First-principles data

Formula	Symmetry	Case	Functional	Remark	Result	observed
Co4FeGa2Zn	#123	-	SevenNet-l3i5 (machine-learned potential)	-	C44 102.7 GPa; highest Γ-point phonon frequency of the simulation cell 281.1 cm⁻¹; polycrystalline Poisson's ratio ν (Hill average) 0.365; longitudinal sound velocity v_l (polycrystalline) 5.348 km s⁻¹; transverse sound velocity v_t of the polycrystalline aggregate 2.467 km s⁻¹; Debye temperature derived from elastic moduli 362.8 K	-
Bi2O3	#164	-	SevenNet-0 (machine-learned potential)	-	C44 38.76 GPa; polycrystalline Poisson's ratio ν (Hill average) 0.403; longitudinal sound velocity v_l (polycrystalline) 3.789 km s⁻¹; transverse sound velocity v_t of the polycrystalline aggregate 1.530 km s⁻¹; Debye temperature derived from elastic moduli 206.1 K	Bi2O3 (α, P21/c): Debye temperature 316 K
AlGaIn2Se6	#160	1 + 1 superlattice	SevenNet-l3i5+D3(BJ) (machine-learned potential)	-	C44 8.32 GPa; polycrystalline Poisson's ratio ν (Hill average) 0.314	-
Mn6O	#162	-	MACE-MPA-0 (machine-learned potential)	-	C44 60.84 GPa; highest Γ-point phonon frequency of the simulation cell 456.1 cm⁻¹; polycrystalline Poisson's ratio ν (Hill average) 0.234; longitudinal sound velocity v_l (polycrystalline) 5.115 km s⁻¹; transverse sound velocity v_t of the polycrystalline aggregate 3.016 km s⁻¹; Debye temperature derived from elastic moduli 384.7 K	-
BaBiGa	#156	-	SevenNet-0+D3(BJ) (machine-learned potential)	doubtful: it relaxed to a cell whose proportions differ from the given one's by over 8%	C44 13.28 GPa; polycrystalline Poisson's ratio ν (Hill average) 0.373; longitudinal sound velocity v_l (polycrystalline) 2.520 km s⁻¹; transverse sound velocity v_t of the polycrystalline aggregate 1.133 km s⁻¹; Debye temperature derived from elastic moduli 118.4 K	-
Co2Ge2Hf	#139	-	MACE-MPA-0 (machine-learned potential)	-	C44 77.36 GPa; highest Γ-point phonon frequency of the simulation cell 295.0 cm⁻¹; polycrystalline Poisson's ratio ν (Hill average) 0.336; longitudinal sound velocity v_l (polycrystalline) 5.050 km s⁻¹; transverse sound velocity v_t of the polycrystalline aggregate 2.512 km s⁻¹; Debye temperature derived from elastic moduli 343.6 K	-
Co4MgZr	#216	-	rVV10	-	C44 72.17 GPa; largest local magnetic moment (spin contribution) 0.986 μB; MAE per atom (> 0 for easy axis) 0.000 meV/atom; MCA energy density (+ easy axis, − easy plane) 0.000 MJ/m³; m_L (most magnetic element) 0.072 μB; polycrystalline Poisson's ratio ν (Hill average) 0.319	-
CoCr3Ta2	#166	-	MACE-MPA-0 (machine-learned potential)	-	C44 77.11 GPa; highest Γ-point phonon frequency of the simulation cell 239.1 cm⁻¹; polycrystalline Poisson's ratio ν (Hill average) 0.328; longitudinal sound velocity v_l (polycrystalline) 5.140 km s⁻¹; transverse sound velocity v_t of the polycrystalline aggregate 2.602 km s⁻¹; Debye temperature derived from elastic moduli 363.8 K	-
Zr2V2GeSi	P4mm	-	SevenNet-0 (machine-learned potential)	-	C44 52.27 GPa; highest Γ-point phonon frequency of the simulation cell 344.3 cm⁻¹; polycrystalline Poisson's ratio ν (Hill average) 0.388	-
AgMg2Ru	#123	-	PET-OMAD-S (machine-learned potential)	-	C44 74.09 GPa; highest Γ-point phonon frequency of the simulation cell 316.6 cm⁻¹; polycrystalline Poisson's ratio ν (Hill average) 0.285; longitudinal sound velocity v_l (polycrystalline) 5.006 km s⁻¹; transverse sound velocity v_t of the polycrystalline aggregate 2.746 km s⁻¹; Debye temperature derived from elastic moduli 363.1 K	-
hcp Ag	#194	-	PET-MAD-S 1.6 (machine-learned potential)	-	C44 24.42 GPa; polycrystalline Poisson's ratio ν (Hill average) 0.334; longitudinal sound velocity v_l (polycrystalline) 3.463 km s⁻¹; transverse sound velocity v_t of the polycrystalline aggregate 1.730 km s⁻¹; Debye temperature derived from elastic moduli 222.8 K	Ag (Fm-3m): Debye temperature 225 K (bulk); Ag (fcc): longitudinal speed of sound 3650 m/s (mode not stated in source); Ag (fcc, Fm-3m): Poisson's ratio 0.37, transverse speed of sound 1690 m/s
BiTaTi	#129	-	DFT-PBEsol	-	C44 73.31 GPa; highest Γ-point phonon frequency of the simulation cell 264.0 cm⁻¹; polycrystalline Poisson's ratio ν (Hill average) 0.272; longitudinal sound velocity v_l (polycrystalline) 4.266 km s⁻¹; transverse sound velocity v_t of the polycrystalline aggregate 2.386 km s⁻¹; Debye temperature derived from elastic moduli 295.0 K	-